At the DFT (r2SCAN) level, a Cl dopant on a P site (Cl_P) in MoP in P3m1, No. 156 (1 in 18) shows a near-Fermi-level density of states (DOS, window half-width ≈ 0.4 eV) of 0.400 states/eV per atom.